Computed values

| Formula | Symmetry | System | Functional | Result |
|---|---|---|---|---|
| KLaSSe | R3m | - | hybrid DFT (HSE06) | calculated Eg^dir 3.563 eV |
| PbZnSSe | R3m | on the lattice of HgZnSSe | DFT (PBEsol) | hole effective mass (harmonic mean over directions) 0.921 mₑ |